DFT results

We ran r2SCAN+rVV10 + harmonic transition-state theory on rescaled rev-vdW-DF2 geometries and vibrations on inward diffusion of O at the Ni/Si-terminated NiSi(010) surface (axes b < a < c, the most weakly bound atom of an adsorbed layer of 10.4 O atoms/nm² (6 per cell), with the others left on the surface, from its most stable site up to 2.15 Å deep to that 2.15 to 4.3 Å deep) (remark: not checked against measurements; a whole plane shifted sideways, so it may depend on the slab's size; metastable, as a structure with another adatom moved lies lower) and found that its log10 of the rate constant in s⁻¹ (200 °C) is -11.0, its log10 of the rate constant in s⁻¹ (300 °C) is -6.8 and its log10 of the rate constant in s⁻¹ (400 °C) is -3.9. When N out-diffusion at the stepped Mo(321) surface (N overlayer of areal density 10.8 nm⁻² (6 atoms per cell), most weakly held atom rising from its optimal site 2.15 to 4.3 Å beneath the surface to its optimal site no more than 2.15 Å beneath it, remainder left adsorbed) is calculated with RPBE + harmonic transition-state theory on rescaled rev-vdW-DF2 geometries and vibrations (remark: not checked against measurements; a whole plane shifted sideways, so it may depend on the slab's size), the log10 of the rate constant in s⁻¹ (200 °C) is 0.1, the log10 of the rate constant in s⁻¹ (300 °C) is 2.3 and the log10 of the rate constant in s⁻¹ (400 °C) is 3.9. We ran RPBE + harmonic transition-state theory on rescaled rev-vdW-DF2 geometries and vibrations on inward diffusion of N at the stepped Rh(211) surface (the most weakly bound atom of an adsorbed layer of 5.6 N atoms/nm² (4 per cell), with the others left on the surface, from its most stable site on the surface to that up to 2.15 Å deep) (remark: not checked against measurements; metastable, as a structure with two adatoms bonded lies lower) and found that its log10 of the rate constant in s⁻¹ (200 °C) is 2.4, its log10 of the rate constant in s⁻¹ (300 °C) is 4.2 and its log10 of the rate constant in s⁻¹ (400 °C) is 5.4. We ran RPBE + harmonic transition-state theory on rescaled rev-vdW-DF2 geometries and vibrations on upward diffusion of subsurface nitrogen at the Si/Ti-terminated (210) facet of TiSi (axes b < c < a, the most weakly bound atom of an adsorbed layer of 10.3 N atoms/nm² (10 per cell), with the others left on the surface, from its most stable site up to 2.15 Å deep to that on the surface) (remark: not checked against measurements; the layer reconstructs the surface, and other reconstructions may be lower) and found that its log10 of the rate constant in s⁻¹ (200 °C) is -5.7, its log10 of the rate constant in s⁻¹ (300 °C) is -2.4 and its log10 of the rate constant in s⁻¹ (400 °C) is -0.1.